First-principles data

Compound	Case	Theory	Remark	Result
gaseous SiEt(OMe)	name: ethyl(methoxo)silicon	r2SCAN-D4//ωB97X-D3(BJ)	not checked against measurements	vertical ionization potential 7.90 eV; AIE 7.48 eV; electron affinity (adiabatic) 0.39 eV; anion vertical electron detachment energy (VEDE) 0.55 eV
gaseous CuCp(C2Me2)	name: (2-butyne)(cyclopentadienyl)copper	PBE0-D3(BJ)//ωB97X-D3(BJ)	not checked against measurements	vertical ionization potential 6.90 eV; AIE 6.82 eV
gaseous ZnMe2(NH3)	name: amminedimethylzinc	CCSD(T)//ωB97X-D3(BJ)	not checked against measurements	vertical ionization potential 8.67 eV; AIE 7.76 eV
gaseous GeH2Me2	name: dimethylgermane	r2SCAN-D4//ωB97X-D3(BJ)	not checked against measurements	vertical ionization potential 10.44 eV; AIE 9.44 eV
gaseous Ni(N2)	name: (dinitrogen)nickel	r2SCAN-D4//ωB97X-D3(BJ)	not checked against measurements	vertical ionization potential 7.67 eV; AIE 7.69 eV; VDE of the anion (dissociated into weakly bound fragments) 1.10 eV
gaseous BFCl	name: chlorofluoroboron	CCSD(T)//ωB97X-D3(BJ)	not checked against measurements	vertical ionization potential 9.47 eV; E(neutral) − E(anion) with both at the neutral equilibrium geometry 0.79 eV; electron affinity (adiabatic) 1.42 eV; anion vertical electron detachment energy (VEDE) 2.37 eV
gaseous VBr3	name: vanadium tribromide	r2SCAN-D4//ωB97X-D3(BJ)	not checked against measurements	vertical ionization potential 8.63 eV; AIE 8.51 eV; E(neutral) − E(anion) with both at the neutral equilibrium geometry 2.42 eV; electron affinity (adiabatic) 2.84 eV; anion vertical electron detachment energy (VEDE) 3.24 eV
gaseous Rh(NH2)3	name: triamidorhodium	CCSD(T)//ωB97X-D3(BJ)	not checked against measurements	vertical ionization potential 7.90 eV; AIE 7.93 eV; electron affinity (adiabatic) 0.63 eV; anion vertical electron detachment energy (VEDE) 1.68 eV